{"compound": "W3SeF16", "space_group": "P-1, No. 2", "system": "neutral W vacancy (VW), W-rich regime", "method": "r²SCAN+rVV10", "defect formation enthalpy ΔH_f [eV]": 4.79}
{"compound": "ordered Ta0.5Nb0.5C", "space_group": "R-3m, No. 166", "system": "neutral C vacancy (VC), C-rich regime", "method": "r2SCAN", "defect formation enthalpy ΔH_f [eV]": 0.35}
{"compound": "Mo3NbNaSe6S2", "space_group": "P63/mmc, No. 194", "system": "neutral Se vacancy (VSe), Se-rich regime", "method": "r²SCAN+rVV10", "defect formation enthalpy ΔH_f [eV]": 2.92}
{"compound": "B1 lead(II) sulfide", "system": "neutral Pb vacancy (VPb), Pb-rich regime", "method": "r²SCAN+rVV10", "defect formation enthalpy ΔH_f [eV]": 1.93}
{"compound": "Sc6K9Sb7Se24", "space_group": "C2/m, No. 12", "system": "neutral Sc vacancy (VSc), Sc-rich regime", "method": "r²SCAN+rVV10", "defect formation enthalpy ΔH_f [eV]": 7.94}
{"compound": "Cd18Zr36N19", "space_group": "P3m1, No. 156", "system": "neutral N vacancy (VN), N-rich regime", "method": "r2SCAN", "defect formation enthalpy ΔH_f [eV]": 0.70}
{"compound": "ordered Ge0.125Si0.875", "space_group": "P63mc, No. 186", "system": "neutral Si vacancy (VSi), Si-rich regime", "method": "r2SCAN", "defect formation enthalpy ΔH_f [eV]": 3.73}
{"compound": "TiLuN2", "space_group": "R-3m, No. 166", "system": "neutral N vacancy (VN), N-rich regime", "method": "r2SCAN", "defect formation enthalpy ΔH_f [eV]": 3.83}
{"compound": "Zn2Mg5As2Te4", "space_group": "P-3m1, No. 164", "system": "neutral Te vacancy (VTe), Te-rich regime", "method": "r²SCAN+rVV10", "defect formation enthalpy ΔH_f [eV]": 3.63}
{"compound": "KB4CN3", "space_group": "P-6m2", "system": "neutral N vacancy, N-rich", "method": "r2SCAN", "defect formation enthalpy ΔH_f [eV]": 7.32}
{"compound": "Ti2Al6Mg6BaO20", "space_group": "R-3, No. 148", "system": "neutral O vacancy (VO), O-rich regime", "method": "r²SCAN+U", "defect formation enthalpy ΔH_f [eV]": 6.93}
{"compound": "InScO", "space_group": "R-3m, No. 166", "system": "neutral O vacancy (VO), O-rich regime", "method": "r2SCAN", "defect formation enthalpy ΔH_f [eV]": 6.32}
{"compound": "Sr6YPd17", "space_group": "R3m", "system": "neutral Pd vacancy, Pd-rich", "method": "r2SCAN", "defect formation enthalpy ΔH_f [eV]": 0.16}
{"compound": "Ca3N2", "space_group": "Ia-3", "system": "neutral N vacancy, N-rich", "method": "r2SCAN", "defect formation enthalpy ΔH_f [eV]": 2.62}
{"compound": "WCsS3", "space_group": "C2/m, No. 12", "system": "neutral W vacancy (VW), W-rich regime", "method": "r²SCAN+rVV10", "defect formation enthalpy ΔH_f [eV]": 2.72}
{"compound": "AlIr3FeLi", "space_group": "Amm2, No. 38", "system": "neutral Fe vacancy (VFe), Fe-rich regime", "method": "r2SCAN", "defect formation enthalpy ΔH_f [eV]": 2.79}